Computed values

Formula & Symmetry & observed & Method & Remark & Formation energy [eV per atom] \\
\hline
NiPdAu2In8 & I4/mmm & - & HSE & - & -0.3 \\
LiYSe2 & P3m1 & - & PET-MAD-S 1.6 (machine-learned potential) & - & -1.9 \\
D022 TiAl3 & - & formation enthalpy -146.4 kJ/mol (DO22, 298 K) & rMS-RPBEl & - & -0.4 \\
Li8PoTe3 & Pm-3m & - & r²SCAN+rVV10 & - & -1.2 \\
Mg2Pb3S4Se & R3m & - & PET-OMAD-S (machine-learned potential) & - & -0.7 \\
BaPtInSn2 & Imm2 & - & r²SCAN+SOC & doubtful: it includes the strain energy of another functional's geometry & -0.7 \\
MoRu4Co & R3 & - & GGA-PBEsol & - & 0.0 \\
LaPdBi & F-43m & - & MS-B86bl & - & -1.1 \\
ZnRh2NiC & P4/mmm & - & GGA-PBEsol & - & -0.1 \\
CdAgRhH6 & F-43m & - & r²SCAN & - & 0.0 \\
MgSnF6 & P312 & - & vdW-DF2 & - & -3.1 \\
Mg2AuN & R3m & - & r²SCAN & - & -0.7 \\
LiYTe2 & P-3m1 & - & AM05 & - & -1.3 \\
A15 V3As & Pm-3n & - & GGA-PBEsol & - & -0.5 \\
Zr2CO & P4/mmm & - & rev-vdW-DF2 & - & -1.9 \\
SrMgO2 & P4/nmm & - & HSE & - & -2.7 \\